DFT results

When the initial uptake of HfCl4 after the inhibitor C6H6 (100 Pa; a full layer wherever it stays) on clean W(110) surface versus an a-SiO₂ surface with 4.1 OH groups per nm² (precursor pressure at the surface 10 Pa) is calculated with transition-state theory on optB88-vdW//r²SCAN+rVV10 (no better than guessing on published processes) (remark: r2SCAN+rVV10 missed its lab check on sticking probabilities; first steps on ideal surfaces, not a film's selectivity; one patch of a glass that a learned potential made; the limits are for a further step that takes 1 s or no time; the slab has a lower form; this approach missed its lab check on selectivity; uptake on W(110) is rough), the minimum log10 ratio of the uptake rate on W(110) to that on SiO₂ at 150 °C is -13.7, the minimum log10 ratio of the uptake rate on W(110) to that on SiO₂ at 250 °C is -14.5, the minimum log10 ratio of the uptake rate on W(110) to that on SiO₂ at 350 °C is -14.9, the orders of magnitude by which uptake on W(110) is faster than on SiO₂ at 150 °C, upper limit is -1.4, the orders of magnitude by which uptake on W(110) is faster than on SiO₂ at 250 °C, upper limit is -2.1 and the orders of magnitude by which uptake on W(110) is faster than on SiO₂ at 350 °C, upper limit is -2.4.